| Compound | Symmetry | System | experiment | Method | Vacuum work function [eV] |
|---|---|---|---|---|---|
| (11-20) molybdenum mononitride surface | P63/mmc, no. 194 | film thickness 5.7 Å | MoN (phase not stated): work function = 5.33 eV (capacitor top electrode material) | GGA-PBE | 4.19 |